- unsupported 6-cation-layer (001) slab cleaved from ferroelectric o-Hf0.5Zr0.5O2 (Pca21), polar axis c, Hf and Zr in alternate planes, with 1 × (F⁻ added on the positive face and O replaced by F on the negative face) per 26 Å² cell: HSE06 on r2SCAN+rVV10 geometries (remark: not checked against measurements; rough, as the bare film leaves this phase) total-energy change from the pristine slab per charge pair introduced at the surfaces, with HF as reactant and H2O as product (negative = exothermic) -1.378 eV
- (0001) slab in vacuum with 4 cation layers cleaved from bulk wurtzite ZnO (space group P6_3mc), 2×2 cell, with 1 × (O²⁻ added on the positive face and O²⁻ taken off on the negative face) per 36 Å² cell: PBEsol on r2SCAN+rVV10 geometries (remark: not checked against measurements; rough, as the bare film leaves this phase) energy change relative to the bare film per pair of surface charges added (negative = favorable) 1.405 eV
- slab model of the tetragonal HfO2 (100) surface (P42/nmc, free-standing, 8 cation layers), indexed on a 3.6 × 3.6 × 5.2 Å cell, with 5 H2O taken up on each face per 37 Å² cell: one-shot HSE06 on r2SCAN+rVV10 orbitals and geometries (remark: the same calculation in r2SCAN+rVV10 missed its lab check; it may have no barrier to the lower form; rough, as the bare film leaves this phase; only metastable) energy of adsorption on the initially bare film, per H2O (negative when energetically favoured) -0.832 eV
- a free-standing (100) film of 8 cation layers cut from tetragonal (P42/nmc) ZrO2, indexed on a 3.6 × 3.6 × 5.2 Å cell, with 1 NH3 taken up on each face per 37 Å² cell: one-shot HSE06 on r2SCAN+rVV10 orbitals and geometries (remark: not checked against measurements; it may have no barrier to the lower form; rough, as the bare film leaves this phase; only metastable) energy of adsorption on the initially bare film, per NH3 (negative when energetically favoured) -0.474 eV